Computed values

With r2SCAN, we obtain for B bound to the Mo vacancy in Mo3Si [#223] (remark: not checked against measurements) a log10 of the vacancy-to-host-atom ratio at which half of the boron is trapped at 100 °C of -46.0, a log10 of the vacancy-to-host-atom ratio at which half of the boron is trapped at 400 °C of -25.7 and a log10 of the vacancy-to-host-atom ratio at which half of the boron is trapped at 800 °C of -16.3.
With r²SCAN+rVV10 on rescaled r²SCAN geometries, we obtain for B trapped at a vacancy of Al in TiAlN2 [I41/amd] (remark: not checked against measurements; the lone vacancy reconstructs, with one Ti atom moved from its own site to a site of Al) a log10 of the vacancy-to-host-atom ratio at which half of the boron is trapped at 100 °C of -57.1, a log10 of the vacancy-to-host-atom ratio at which half of the boron is trapped at 400 °C of -31.7 and a log10 of the vacancy-to-host-atom ratio at which half of the boron is trapped at 800 °C of -19.9.